{"compound": "the reaction MoCp2Cl2* → MoCp2Cl* + Cl* on Mo(110) precovered with 3.4 C2H5 per nm²", "system": "1.75 nm² cell", "method": "harmonic transition-state theory on optB88-vdW//rev-vdW-DF2", "remark": "the same calculation in rev-vdW-DF2 missed its lab check on clean surfaces' barriers; any barrier to entering the layer is left out; may be too fast, as any rise to the separated fragments isn't counted", "log10 of the unblocked reaction probability per gas-surface encounter at 300 °C (no blocking by the layer)": 0.0}
{"compound": "amorphous indium-zinc oxide (1:3 In:Zn)", "system": "Zn atom (bonded to 4 O; 3.97 Å from the defect) at interstitial H (charge +1; as a hydroxyl; nearest metals Zn at 2.4 Å, Zn at 2.5 Å, Zn at 2.7 Å, In at 2.8 Å and Zn at 3.0 Å)", "method": "LAK on r²SCAN geometries", "remark": "such values missed their lab check; a learned potential made the glass", "QCC C_Q for Zn-67 [MHz]": -21.5}